Simulation summary

[mBEEF] Ca2Cu2Ga (Immm), (100)-oriented surface, 8.5 Å thick layer: work function = 3.18 eV
[r²SCAN] La3Fe2B2N3 (I4/mmm), (100)-oriented surface, 3.6 Å thick layer: work function = 2.40 eV
[r²SCAN] Mn2AuC (R-3m), (11-20) surface, 8.6 Å film (remark: doubtful): work function = 4.30 eV
[HSEsol] Sr2As (I4/mmm), (100)-oriented surface, 9.5 Å thick layer (remark: doubtful): work function = 2.24 eV
[TM] TaNbWMo (P4mm), (110) surface, 6.8 Å film: work function = 4.77 eV
[LDA] Ag3Cu2 (I4/mmm), (110)-oriented surface, 7.9 Å thick layer: work function = 4.78 eV
[HSE06] Ir2ZnAl, (110) thin film, about 13 Å thick, with copper in place of the outermost iridium: work function = 4.68 eV
[GGA-PBEsol] MoAl (P4/nmm), (100) surface, 4.8 Å film: work function = 4.19 eV
[HSE06] Ba2AuCu, (11-20) film, about 9 Å thick (remark: doubtful: this k-mesh is coarse for a metal): work function = 2.54 eV
[r²SCAN+D3(BJ)] TaSnS4 (C2/m), free-standing 2D crystal, layer count 5 (remark: doubtful): work function = 5.76 eV
[LDA] ordered Ba0.5Ca0.5As (P-6m2), (11-20)-oriented surface, 7.1 Å thick layer (remark: doubtful: the cells may differ in a second way, such as a distortion that only some of them made, so their differences needn't come from the stated change): work function = 2.90 eV
[r²SCAN] Hf5N4 (I4/m), (001)-oriented surface, 9.1 Å thick layer: work function = 2.84 eV